Simulation summary

r²SCAN+rVV10 gives a surface Cu atom (bonded to 9 Cu, and to Cl of the adsorbate; level with the adsorbate-free surface's top heavy atom; one of 3 alike) beside reacted SiMe2Cl2 (split into C2H6ClSi (on Cu) and Cl (on Cu)) on clean Cu(111) surface (surface coverage 1.14 nm⁻²) (remark: other products may be lower) a smallest bond length d(Cu–Cu) of 2.48 Å, a longest Cu–Cu bond length of 2.58 Å and a bond length between surface Cu and adsorbate Cl of 2.39 Å.